First-principles data

Within RPBE, cadmium selenide (CdSe) [F-43m] ((111)[1-10] shear loading, all other σ_ij = 0) (remark: not checked against measurements) is found to have an engineering shear strain at peak shear stress of 36.9 %.
Within DFT-PBEsol, Re [P63/mmc] (in shear on (10-10) along [-12-10], other stresses relaxed) (remark: not checked against measurements; in r2SCAN the structure is unstable, or nearly so, even before it's strained; earlier instabilities weren't tested) is found to have an engineering shear strain at peak shear stress of 16.6 %.
cobalt (Co) [P63/mmc] ((10-10)[-12-10] shear loading, all other σ_ij = 0) was studied in RPBE (remark: not checked against measurements; the functionals may not fail in the same way), where its engineering shear strain at peak shear stress equals 10.5 %.
cobalt monosilicide (CoSi) [P213] (B20 structure, relaxed shear on (001) along [100]) was studied in DFT (r2SCAN) (remark: not checked against measurements), where its engineering shear strain at peak shear stress equals 18.6 %.